Calculated properties

Calculations on Cu<sub>2</sub>YKO<sub>4</sub> (Amm2) with PBEsol yield a formation energy of -1.57 eV atom⁻¹.

Calculations on BiLiO<sub>3</sub> (R-3c) with PBEsol+D3 (remark: doubtful: it includes the strain energy of another functional's geometry) yield a formation energy of -1.33 eV atom⁻¹.

Calculations on Mo<sub>3</sub>HfTe<sub>8</sub> (Pm) with vdW-DF-cx (remark: doubtful: it includes the strain energy of another functional's geometry) yield a formation energy of -0.30 eV atom⁻¹.

Calculations on CdPbS<sub>2</sub> (P-6m2) with r2SCAN+rVV10 yield a formation energy of -0.45 eV atom⁻¹.

With r2SCAN, we obtain for MnLi<sub>2</sub>F<sub>6</sub> (Cmmm) (remark: doubtful: it includes the strain energy of another functional's geometry) a formation energy of -2.82 eV atom⁻¹.

Calculations on ordered Sr<sub>0.5</sub>Ca<sub>0.5</sub>TaO<sub>3</sub> (P4/mmm) with PBE yield a formation energy of -2.82 eV atom⁻¹.

With r2SCAN, we obtain for Mo<sub>2</sub>HfSi<sub>2</sub> (I4/mmm) (remark: doubtful: it includes the strain energy of another functional's geometry) a formation energy of -0.30 eV atom⁻¹.

Calculations on Ni<sub>4</sub>CoFe<sub>3</sub>Mn<sub>2</sub> (P4mm) with PBE yield a formation energy of 0.00 eV atom⁻¹.